Crystal, System, Theory, Remark, Δz above the uppermost heavy atom of the adsorbate-free surface [angstrom]
amorphous SiO2 with a surface OH density of 4.1 nm⁻², "O atom (in C12H28HfO4; bonded to C and Hf; O-C 1.41 Å, O-Hf 1.94 Å) of reacted Hf(OiPr)4 (split into C9H21HfO3 (on O) and C3H7O (on Si)), at a coverage of 0.34/nm²", r2SCAN+rVV10, "one small patch, and a learned potential made the glass; the surface is metastable, as it has a lower form; other products may be lower", 0.4
bare (0001)-oriented β-Si3N4 surface, "N atom (in C8H19N2Si; bonded to C and Si, and to Si of the surface; N-C 1.49 Å, N-Si 1.75 Å, N-surface Si 1.71 Å) of reacted SiH2(NHtBu)2 (split into C8H19N2Si (on N and Si), H (on Si) and 2 × H (on N)), at a coverage of 0.67/nm²", r2SCAN+rVV10, "the surface is metastable, as it has a lower form; other products may be lower", 1.3
"Si(100)-(2×1), with one F on each dimer atom", "F atom (in F4S, which has no bond to the surface; bonded to S; F-S 1.55 Å; one of 2 alike) of reacted SF6 (split into F4S (with no bond to the surface) and 2 × F (on Si)), coverage 0.85 per nm²", r2SCAN+rVV10, other products may be lower, 1.6
clean AlN(10-10), "O atom (bonded to C, and to Al of the surface; O-C 1.33 Å, O-surface Al 1.77 Å; one of 2 alike) of intact adsorbed W(CO)6, at a coverage of 1.08/nm²", r2SCAN+rVV10, "at best metastable, as a reacted form is lower; a bond of the surface opens", 1.5
clean monoclinic HfO2(001) slab, "F atom (in C4F4; bonded to C; F-C 1.34 Å; one of 2 alike) of reacted hexafluorobutadiene (split into C4F4 (on Hf and O) and 2 × F (on Hf)), at a coverage of 0.95/nm²", r2SCAN+rVV10, "the surface is metastable, as it has a lower form; other products may be lower", 2.8
"Ge(100)-(2×1), with one OH and one H on each dimer, and every OH on the same side of the row", "Xe atom (no bond to the surface) of reacted XeF2 (split into Xe (with no bond to the surface) and 2 × F (on Ge)), coverage 0.78 per nm²", r2SCAN+rVV10, other products may be lower, 2.0